{"compound": "In-Ga-O in the amorphous phase (In:Ga at. ratio 3:1)", "system": "O atom (bonded to 2 In and 2 Ga at 1.89 to 2.32 Å), undefected host, quenched structure no. 6", "method": "r²SCAN with semicore states", "remark": "such values missed their lab check; a learned potential made the glass; the sign means little, as η is near 1", "electric quadrupole coupling constant C_Q of the O-17 nucleus [MHz]": -2.23}
{"compound": "Ru2Al3", "space_group": "I4/mmm, no. 139", "system": "boron trapped by the ruthenium vacancy", "method": "PBEsol on rescaled r²SCAN geometries", "remark": "not checked against measurements", "log₁₀ cv for 50% B trapping at 100 °C (cv in vacancies per host atom)": -17.5, "log₁₀ cv for 50% B trapping at 400 °C (cv in vacancies per host atom)": -10.0, "log₁₀ cv for 50% B trapping at 800 °C (cv in vacancies per host atom)": -6.5}
{"compound": "Co occupying a Si site at the coincidence-site-lattice Σ5 (210)[001] symmetric tilt boundary in fluorite NiSi2", "system": "Γ = 1/1.30 atoms/nm²", "method": "RPBE", "remark": "not checked against measurements; the fracture surfaces are metastable; the cut leaves faces that lie above the crystal's plain ones", "solute-induced change in the work of separation per solute atom in the Rice-Wang model, solute staying where cleavage leaves it (negative = embrittling) [eV]": 0.83}
{"compound": "HfF4(-111)", "system": "reaction Hf* + 4 F* + 2 CH4(g) → Hf vacancy + HfF2(CH3)2(g) + 2 HF(g) at a top Hf atom (originally bonded to 6 F), 1.78 nm² cell", "method": "ωB97M-V//r²SCAN+rVV10", "remark": "r2SCAN+rVV10 missed its lab check on which materials etch", "overall reaction energy per removed atom [eV]": 7.51}